GGA-PBEsol predicts that Zr2Nb3C2N3 in R3m (at 3 GPa) has a density of states N(E) averaged over approximately EF ± 0.2 eV of 0.329 states/eV per atom.

GGA-PBEsol predicts that Fe1 Li1 O8 S2 in #12 (-0.75% biaxial strain parallel to (100)) has a longest S–neighbour distance in the first coordination sphere of 1.507 Å and an ε⊥ (normal to the (100) plane) of 0.256 %.

rev-vdW-DF2 predicts that Ge1 S4 Sb2 in #160 (-0.8% biaxial strain parallel to (0001)) has a calculated band gap of 0.18 eV.

SCAN gives alpha-MgSO₄ (-2.25% uniaxial deformation along [010]) a me* of 0.49 m_0.

r²SCAN predicts that C1 N1 Nb2 in #6 (-1% biaxial strain parallel to (100)) has a unit-cell parameter a of 6.341 Å, a unit cell dimension b of 3.115 Å, a unit cell dimension c of 8.844 Å, a density of 8.053 g/cc, a ⟨dNN⟩ of 2.178 Å and a longest Nb–neighbour distance in the first coordination sphere of 2.316 Å.

LAK gives a 2D sheet of Cd1 Cl2 (under an in-plane biaxial strain of -0.8%) an elastic strain energy of 0.987 meV per atom and a mean normal membrane stress (tension positive) of -0.323 N/m.

AM05 predicts that Nb1 Ru2 Ta1 in #123 (-3.6% biaxial strain parallel to (001)) has a mean biaxial stress (tension positive) of -12.49 GPa.

r2SCAN+rVV10 predicts that Ga1 In3 S1 Se3 in #156 (remark: doubtful: it includes the strain energy of another functional's geometry) has an E_form of -0.66 eV/atom.

GGA-PBE predicts that Mg7 Ti1 in #187 (ε_biax = +1.5% in the (0001) plane, all other strains zero) has a ⟨dNN⟩ of 3.109 Å, a shortest Ti nearest-neighbour distance of 3.083 Å and a longest Ti–neighbour distance in the first coordination sphere of 3.226 Å.

PBE+U predicts that Fe1 O8 Rb1 Se2 in #150 has a net magnetic moment μ of 0.42 μB/atom.

PET-OMAD-S+D3(BJ) (machine-learned potential) predicts that Mg1 S3 Zn2 in #156 (+2% biaxial strain parallel to (0001)) has an elastic strain energy of 6.474 meV per atom and a mean biaxial stress (tension positive) of 2.573 GPa.

r²SCAN predicts that Al1 In1 N6 Sc4 in #5 has a volume of 11.1 A^3/atom.

revPBE+D3 gives a 2D sheet of Ca1 Cd1 Cl4 an E_vac − E_CBM of 3.98 eV.

GGA-PBEsol predicts that Mo4 S3 Se3 Te2 in #156 (+2.4% biaxial strain parallel to (0001)) has a calculated band gap of 0.00 eV.

GGA-PBE predicts that Mo1 Nb2 W1 in #25 (under 16 GPa) has a density of states N(E) averaged over approximately EF ± 0.2 eV of 0.556 states/eV per atom.

PET-OMat-S (machine-learned potential) gives Cr1 N4 Nb1 W2 in #156 (+2% biaxial strain parallel to (0001)) an elastic strain energy of 15.45 meV per atom and a mean biaxial stress (tension positive) of 11.77 GPa.